Simulation summary

## Cu1 Mg1 P1(101̄0) surface (space group P6̄2m, No. 189), film thickness 5.4 Å
r²SCAN results
work function φ: 3.57 eV